DFT results

trigonal Fe7Co2(10-16) surface (No. 164) was studied in r2SCAN meta-GGA, where its workfunction equals 4.15 eV. Within r2SCAN meta-GGA, tetragonal WTc(102) surface (No. 131) is found to have a workfunction of 4.54 eV. Within r²SCAN+rVV10, the (11-22) surface of CsCu3Se3 (P63/mcm) is found to have a workfunction of 4.70 eV. cubic Dy3PbB(210) surface (No. 221) was studied in DFT (PBEsol), where its workfunction equals 3.32 eV. monoclinic La9BiP6S2(11-6) surface (No. 10) was studied in r2SCAN meta-GGA, where its workfunction equals 3.01 eV. Within r2SCAN meta-GGA, hexagonal DyAlB4(10-11) surface (No. 191) is found to have a workfunction of 3.46 eV. The (111) surface of KFeS2 (C2/c) was studied in r2SCAN meta-GGA, where its workfunction equals 4.34 eV. tetragonal Os2TiAl(103) surface (No. 123) was studied in r2SCAN meta-GGA, where its workfunction equals 4.56 eV.